Calculated properties

Li2CaTiO4 (space group I-42m) | rigid-ion Morse (force field) | Voigt–Reuss–Hill shear modulus: 26.03 GPa | Young's modulus (Voigt–Reuss–Hill average): 71.36 GPa | stiffness matrix element C11: 229.5 GPa | stiffness matrix element C12: 87.28 GPa | stiffness matrix element C13: 65.74 GPa | stiffness matrix element C33: 77.55 GPa
monoclinic Au2CrInO4 (space group C2/m) | r2SCAN (remark: not the ground state) | Voigt–Reuss–Hill shear modulus: 46.23 GPa | Young's modulus (Voigt–Reuss–Hill average): 126.3 GPa | maximum phonon frequency at Γ (simulation cell): 678.1 cm^-1 | maximum local spin moment: 2.647 μB | Poisson's ratio (Voigt–Reuss–Hill average): 0.366 | longitudinal acoustic velocity (polycrystalline average): 4.747 km/s
HfRu2As2 (space group I4/mmm) | PET-MAD-S 1.6 (machine-learned potential) | Voigt–Reuss–Hill shear modulus: 38.15 GPa | Young's modulus (Voigt–Reuss–Hill average): 107.0 GPa | stiffness matrix element C11: 271.7 GPa | stiffness matrix element C12: 149.2 GPa | stiffness matrix element C13: 124.7 GPa | stiffness matrix element C33: 292.0 GPa
monoclinic K4AuI2Cl (space group P2/m) | MACE-MPA-0+D3(BJ) (machine-learned potential) | Voigt–Reuss–Hill shear modulus: 6.83 GPa | Young's modulus (Voigt–Reuss–Hill average): 17.94 GPa | Poisson's ratio (Voigt–Reuss–Hill average): 0.313 | longitudinal acoustic velocity (polycrystalline average): 2.669 km/s | transverse sound velocity v_t of the polycrystalline aggregate: 1.393 km/s | elastic Debye temperature θ_D: 138.2 K
Rb2PdSeS (space group C2/m) | MACE-MPA-0 (machine-learned potential) | Voigt–Reuss–Hill shear modulus: 11.85 GPa | Young's modulus (Voigt–Reuss–Hill average): 31.07 GPa | maximum phonon frequency at Γ (simulation cell): 290.0 cm^-1 | energy relative to the composition-weighted average of Rb2PdS2 and Rb2PdSe2 in their Immm forms: 5.987 meV atom⁻¹ | Poisson's ratio (Voigt–Reuss–Hill average): 0.311 | longitudinal acoustic velocity (polycrystalline average): 3.118 km/s
orthorhombic ZnSbI (space group Cmcm) | rVV10 | Voigt–Reuss–Hill shear modulus: 11.86 GPa | Young's modulus (Voigt–Reuss–Hill average): 30.41 GPa | Poisson's ratio (Voigt–Reuss–Hill average): 0.282
tetragonal AgAlSiSe4 (space group I-4) | PET-OMAD-S (machine-learned potential) | Voigt–Reuss–Hill shear modulus: 20.06 GPa | Young's modulus (Voigt–Reuss–Hill average): 50.94 GPa | stiffness matrix element C11: 52.37 GPa | stiffness matrix element C12: 23.81 GPa | stiffness matrix element C13: 30.99 GPa | stiffness matrix element C33: 58.11 GPa
rhombohedral NaCa2AgBr6 (space group R3) | PBEsol | Voigt–Reuss–Hill shear modulus: 8.14 GPa | Young's modulus (Voigt–Reuss–Hill average): 22.26 GPa | stiffness matrix element C11: 37.63 GPa | stiffness matrix element C12: 22.45 GPa | stiffness matrix element C13: 23.64 GPa | stiffness matrix element C33: 37.82 GPa
triclinic CaZrSiGeO7 (space group P1) | MACE-MPA-0 (machine-learned potential) | Voigt–Reuss–Hill shear modulus: 55.46 GPa | Young's modulus (Voigt–Reuss–Hill average): 145.4 GPa | maximum phonon frequency at Γ (simulation cell): 891.0 cm^-1 | Poisson's ratio (Voigt–Reuss–Hill average): 0.311 | longitudinal acoustic velocity (polycrystalline average): 7.231 km/s | transverse sound velocity v_t of the polycrystalline aggregate: 3.790 km/s
tetragonal Ta5NbSi4 (space group P4/m) | PET-OMat-S (machine-learned potential) | Voigt–Reuss–Hill shear modulus: 102.9 GPa | Young's modulus (Voigt–Reuss–Hill average): 263.5 GPa | maximum phonon frequency at Γ (simulation cell): 443.9 cm^-1 | energy relative to the composition-weighted average of Nb3Si2 and Ta3Si2 in their P4/mbm forms: 11.40 meV atom⁻¹ | Poisson's ratio (Voigt–Reuss–Hill average): 0.280 | longitudinal acoustic velocity (polycrystalline average): 5.393 km/s
cubic AlPb3 (space group Pm-3m) | PET-OMAD-S (machine-learned potential) | Voigt–Reuss–Hill shear modulus: 8.30 GPa | Young's modulus (Voigt–Reuss–Hill average): 23.41 GPa | maximum phonon frequency at Γ (simulation cell): 93.66 cm^-1 | ΔH_mix from the Fm-3m end members Pb and Al: 166.5 meV atom⁻¹ | Poisson's ratio (Voigt–Reuss–Hill average): 0.410 | longitudinal acoustic velocity (polycrystalline average): 2.360 km/s
monoclinic Ca2PbSnO6 (space group P21/c) | MACE-MPA-0 (machine-learned potential) | Voigt–Reuss–Hill shear modulus: 62.37 GPa | Young's modulus (Voigt–Reuss–Hill average): 162.0 GPa | maximum phonon frequency at Γ (simulation cell): 633.5 cm^-1 | Poisson's ratio (Voigt–Reuss–Hill average): 0.298 | longitudinal acoustic velocity (polycrystalline average): 5.932 km/s | transverse sound velocity v_t of the polycrystalline aggregate: 3.179 km/s